DFT results

Compound & Symmetry & Theory & Result \\
\hline
Y2Co3 & Cmce & r2SCAN+rVV10, for its lowest face & surface energy γ 1.53 J/m^2; electron work function 2.93 eV \\
GaBa3N3 & P63/m, No. 176 & r2SCAN, for its lowest face & surface energy γ 0.43 J/m^2; E_vac − E_VBM for this surface 2.84 eV \\
Cs6HfS4 & P63mc & r2SCAN+rVV10, for its lowest face & surface energy γ 0.14 J/m^2; electron work function 1.84 eV \\
Y2CuGe4 & Amm2 & r2SCAN+rVV10, for its lowest face & surface energy γ 1.15 J/m^2; electron work function 4.33 eV \\